First-principles data

[r²SCAN+U] PaFeAsO₅ (space group C2/c, no. 15): electric field gradient (EFG) Vzz at iron nuclei = -10.5 ×10²¹ V/m², electric field gradient asymmetry η at the iron nucleus = 0.46, electric field gradient (EFG) Vzz at arsenic nuclei = -29.1 ×10²¹ V/m², electric field gradient asymmetry η at the arsenic nucleus = 0.87, magnitude of CQ(As) = 219 MHz, highest NQR transition frequency for As = 123 MHz
[DFT-r2SCAN] PdRh₂RuLa₆ (space group R3, no. 146), Ru-99 Mossbauer data: isomeric shift of ruthenium referred to Ru metal = 0.29 mm/s, Ru Mössbauer quadrupole coupling constant e²qQ = -0.39 mm/s, electric field gradient (EFG) Vzz at ruthenium nuclei = -5.02 ×10²¹ V/m², electric field gradient asymmetry η at the ruthenium nucleus = 0.00